Simulation summary

1. Sm2EuBeO5 (P21/c): DFT-r2SCAN elastic stiffness constant C11 315 GPa, elastic stiffness constant C12 121 GPa, elastic stiffness constant C13 110 GPa, elastic stiffness constant C22 237 GPa, elastic stiffness constant C23 76.3 GPa, elastic stiffness constant C33 245 GPa
2. AuSO4 (P-1): r2SCAN+rVV10 shifted to the HSE06 gap principal refractive index at 589 nm (axis inclined 49° to c) 1.70, refractive index at 589 nm in a direction 29° from the b axis 2.05, principal refractive index at 589 nm (53° from a) 2.74
3. La5Sn3 (P63/mcm): DFT-r2SCAN DOS at the Fermi level 0.57 per eV per atom
4. Sb2Te2O7 (C2/m): r2SCAN+rVV10 electron effective mass 1.10 m₀